DFT results

With transition-state theory with Eckart tunneling on PW6B95-D3(BJ)//ωB97X-D3(BJ), we obtain for the gas-phase reaction Al(CH3CH(CH3)O)(CH3)2 + cyclo[OSiH2OSiH2OSiH2OSiH2] → Al(OSiH2OSiH2OSiH2OSiH2CH3)(CH3CH(CH3)O)(CH3) (second reactant: a molecular model of a siloxane ring of four Si; surface modeled: silica) (remark: not checked against measurements) a base-10 logarithm of the limiting high-pressure rate constant k_∞ in cm³ molecule⁻¹ s⁻¹ at 100 °C of -20.0, a base-10 logarithm of the limiting high-pressure rate constant k_∞ in cm³ molecule⁻¹ s⁻¹ at 200 °C of -19.5, a base-10 logarithm of the limiting high-pressure rate constant k_∞ in cm³ molecule⁻¹ s⁻¹ at 300 °C of -19.2 and a base-10 logarithm of the limiting high-pressure rate constant k_∞ in cm³ molecule⁻¹ s⁻¹ at 400 °C of -18.9. With transition-state theory with Eckart tunneling on PW6B95-D3(BJ)//ωB97X-D3(BJ), we obtain for the gas-phase oxidative addition Rh(acac)(cod) + HI → RhH(acac)(cod)I (acac: acetylacetonate, cod: 1,5-cyclooctadiene) (remark: the same calculation in ωB97M-V missed its lab check on rates; may be far slower at low pressure) a base-10 logarithm of the limiting high-pressure rate constant k_∞ in cm³ molecule⁻¹ s⁻¹ at 100 °C of -15.8, a base-10 logarithm of the limiting high-pressure rate constant k_∞ in cm³ molecule⁻¹ s⁻¹ at 200 °C of -15.5, a base-10 logarithm of the limiting high-pressure rate constant k_∞ in cm³ molecule⁻¹ s⁻¹ at 300 °C of -15.2 and a base-10 logarithm of the limiting high-pressure rate constant k_∞ in cm³ molecule⁻¹ s⁻¹ at 400 °C of -15.0. Calculations on the gas-phase ligand exchange Ru(Me-amd)2(CO)2 + Si2H6 → RuH(Me-amd)(CO)2 + CH3NC(CH3)N(CH3)SiH2SiH3 (Me-amd: N,N'-dimethylacetamidinate) with transition-state theory with Eckart tunneling on PBE0-D3(BJ)//ωB97X-D3(BJ) (remark: not checked against measurements) yield a base-10 logarithm of the limiting high-pressure rate constant k_∞ in cm³ molecule⁻¹ s⁻¹ at 100 °C of -27.2, a base-10 logarithm of the limiting high-pressure rate constant k_∞ in cm³ molecule⁻¹ s⁻¹ at 200 °C of -24.9, a base-10 logarithm of the limiting high-pressure rate constant k_∞ in cm³ molecule⁻¹ s⁻¹ at 300 °C of -23.4 and a base-10 logarithm of the limiting high-pressure rate constant k_∞ in cm³ molecule⁻¹ s⁻¹ at 400 °C of -22.3. With transition-state theory with Eckart tunneling on r2SCAN-D4//ωB97X-D3(BJ), we obtain for the Ti(N(CH₃)₂)3(SiH₃) + SiH₃N(CH₃)₂ product channel of the gas-phase Ti(N(CH₃)₂)4 + Si₂H₆ reaction (remark: not checked against measurements; part of the path wasn't followed, so the barrier may be higher) a base-10 logarithm of the limiting high-pressure rate constant k_∞ in cm³ molecule⁻¹ s⁻¹ at 100 °C of -29.6, a base-10 logarithm of the limiting high-pressure rate constant k_∞ in cm³ molecule⁻¹ s⁻¹ at 200 °C of -26.9, a base-10 logarithm of the limiting high-pressure rate constant k_∞ in cm³ molecule⁻¹ s⁻¹ at 300 °C of -25.0 and a base-10 logarithm of the limiting high-pressure rate constant k_∞ in cm³ molecule⁻¹ s⁻¹ at 400 °C of -23.6. Calculations on OsO₄ + H₂ → OsO₂(OH)₂ (addition, gas phase) with transition-state theory with Eckart tunneling on ωB97M-V//ωB97X-D3(BJ) (remark: not checked against measurements; may be far slower at low pressure) yield a base-10 logarithm of the limiting high-pressure rate constant k_∞ in cm³ molecule⁻¹ s⁻¹ at 100 °C of -25.8, a base-10 logarithm of the limiting high-pressure rate constant k_∞ in cm³ molecule⁻¹ s⁻¹ at 200 °C of -22.9, a base-10 logarithm of the limiting high-pressure rate constant k_∞ in cm³ molecule⁻¹ s⁻¹ at 300 °C of -21.0 and a base-10 logarithm of the limiting high-pressure rate constant k_∞ in cm³ molecule⁻¹ s⁻¹ at 400 °C of -19.6. With transition-state theory with Eckart tunneling on ωB97M-V//ωB97X-D3(BJ), we obtain for the gas-phase reaction C6H5NH2 + SiF(OSiH3)3 → HF + Si(OSiH3)3(NHC6H5) (second reactant: a molecular model of a fluoride; surface modeled: silica) (remark: not checked against measurements) a base-10 logarithm of the limiting high-pressure rate constant k_∞ in cm³ molecule⁻¹ s⁻¹ at 100 °C of -30.2, a base-10 logarithm of the limiting high-pressure rate constant k_∞ in cm³ molecule⁻¹ s⁻¹ at 200 °C of -27.5, a base-10 logarithm of the limiting high-pressure rate constant k_∞ in cm³ molecule⁻¹ s⁻¹ at 300 °C of -25.7 and a base-10 logarithm of the limiting high-pressure rate constant k_∞ in cm³ molecule⁻¹ s⁻¹ at 400 °C of -24.4. With transition-state theory with Eckart tunneling on PW6B95-D3(BJ)//ωB97X-D3(BJ), we obtain for the gas-phase reaction Hf(CH3)2Cp2 + cyclo[OSiH2OSiH2] → Hf(OSiH2OSiH2CH3)(CH3)Cp2 (second reactant: a molecular model of a siloxane ring of two Si; surface modeled: silica) (remark: not checked against measurements; overstated, as the saddle lies below the reactants) a base-10 logarithm of the limiting high-pressure rate constant k_∞ in cm³ molecule⁻¹ s⁻¹ at 100 °C of -15.9, a base-10 logarithm of the limiting high-pressure rate constant k_∞ in cm³ molecule⁻¹ s⁻¹ at 200 °C of -16.0, a base-10 logarithm of the limiting high-pressure rate constant k_∞ in cm³ molecule⁻¹ s⁻¹ at 300 °C of -16.1 and a base-10 logarithm of the limiting high-pressure rate constant k_∞ in cm³ molecule⁻¹ s⁻¹ at 400 °C of -16.1. Calculations on the gas-phase ligand-exchange reaction MoO₂F₂ + AlH(CH₃)₂ → MoH(O)₂F + Al(CH₃)₂F with transition-state theory with Eckart tunneling on r2SCAN-D4//ωB97X-D3(BJ) (remark: not checked against measurements; in ωB97M-V at 300 °C it's limited by collisions, so only an upper bound; overstated, as the saddle lies below the reactants) yield a base-10 logarithm of the limiting high-pressure rate constant k_∞ in cm³ molecule⁻¹ s⁻¹ at 100 °C of -9.5, a base-10 logarithm of the limiting high-pressure rate constant k_∞ in cm³ molecule⁻¹ s⁻¹ at 200 °C of -9.4, a base-10 logarithm of the limiting high-pressure rate constant k_∞ in cm³ molecule⁻¹ s⁻¹ at 300 °C of -9.4 and a base-10 logarithm of the limiting high-pressure rate constant k_∞ in cm³ molecule⁻¹ s⁻¹ at 400 °C of -9.3.